| Formula | Symmetry | System | Theory | Remark | Result |
|---|---|---|---|---|---|
| Zn3S2Se | P21 | neutral selenium on the sulfur site (Se(S)) (site 2 of 2), 24-atom host supercell, chemical potentials taken from the elemental phases | revTPSS | doubtful: it includes the strain energy of another functional's geometry | E_form 0.26 eV |
| VTa2NbC4 | Pmm2 | neutral V vacancy, 32-atom cell | rev-vdW-DF2 | - | DOS near EF (about ±0.4 eV) 0.363 states/eV per atom |
| ZrTa6C7 | C2/m | - | PBE | - | DOS near EF (about ±0.4 eV) 0.306 states/eV per atom |
| ScAlAs2 | R-3m | Sn substituting for Al, 1 in 7 | LAK | - | DOS near EF (about ±0.4 eV) 0.194 states/eV per atom |
| vulcanite cupric telluride | - | neutral copper monovacancy (V(Cu)), in the tellurium-rich limit, using a cell of 32 atoms | LDA | doubtful: it includes the strain energy of another functional's geometry | E_form 0.37 eV |
| InGaAl2N4 | Pm | neutral nitrogen monovacancy (V(N)) (site 3 of 4), 32 atoms per supercell | LDA | doubtful | total magnetic moment per cell 0.003 μ_B; largest atomic spin magnetic moment 0.000 μ_B |
| alpha-copper indium selenide | - | silicon-for-indium substitution (Si(In)), 1 in every 8 substituted | LDA | doubtful: it includes the strain energy of another functional's geometry | substitution energy E_sub 1.46 eV |
| molybdenum diphosphide (MoP2) | Cmc21 | (010) surface, film thickness 5.6 Å | PBE | doubtful: it includes the strain energy of another functional's geometry | surface formation energy 1.27 J m-2 |